[DFT (LDA)] BaCd2O3 (Immm): mean electron effective mass = 0.21 electron masses
[SCAN+rVV10] ordered Ga0.2Al0.8N (Immm): mean electron effective mass = 0.55 electron masses
[r²SCAN+D3(BJ)] ordered Mg0.5Cd0.5Se0.5S0.5 (P1): mean electron effective mass = 0.19 electron masses
[DFT-r2SCAN] SrCaPBr (R3m): mean electron effective mass = 0.47 electron masses
[r²SCAN+D3(BJ)-ATM] ordered CdGe0.5Si0.5N2 (I-4): mean electron effective mass = 0.23 electron masses
[DFT-HSE06] ordered LaTa0.5Nb0.5Se4 (C2): mean electron effective mass = 0.41 electron masses
[DFT-r2SCAN] Pb5CdS6 (P-3m1): mean electron effective mass = 0.27 electron masses
[rVV10] HfSnPtS6 (P312): mean electron effective mass = 0.71 electron masses
[DFT-HSE06] PrTeF (P4/nmm): mean electron effective mass = 0.35 electron masses
[HSE06+D3(BJ)] Lu2BrClI4 (Pm): mean electron effective mass = 0.77 electron masses
[r²SCAN+rVV10] CsRbH4As2 (Pm): mean electron effective mass = 0.61 electron masses
[DFT-r2SCAN] TiP2O6F2 (P-3) (remark: doubtful): mean electron effective mass = 2.02 electron masses